Calculated properties

formula	functional	remark	result
boundary diffusion of S along the Σ5 (001) TGB in face-centered cubic Rh	DFT-r2SCAN	this method missed its lab check	diffusion activation energy along [310], including any defect formation 1.13 eV; diffusion activation energy along [-130], including any defect formation 1.11 eV; activation energy in the easiest direction minus the bulk value -1.06 eV; activation energy in the easiest direction minus the bulk value, plus the segregation energy -2.41 eV
boundary diffusion of H along the Σ5 (001) TGB in face-centered cubic Ir	RPBE	the same calculation in r2SCAN missed its lab check	diffusion activation energy along [310], including any defect formation 0.40 eV; diffusion activation energy along [-130], including any defect formation 0.40 eV; activation energy in the easiest direction minus the bulk value 0.09 eV; activation energy in the easiest direction minus the bulk value, plus the segregation energy -0.54 eV
Mo diffusion in bulk hcp Ru	DFT-r2SCAN	this method missed its lab check	activation energy for diffusion (including any defect formation energy) 5.26 eV